DFT results

Within r2SCAN, Sr2Mn3FeAs4 in Cm is found to have a net moment of 0.00 μB/atom.

Within r2SCAN, KCoO2 in P4/nmm is found to have an energy of formation of -1.46 eV/atom.